MnPt2Al (Fm-3m): theory against experiment

Lattice constant a
- calculated, GGA-PBE: 6.195 Å
- calculated, GGA-PBEsol: 6.131 Å
- experiment: 6.24 Å (L2_1, some L1_0 phase present)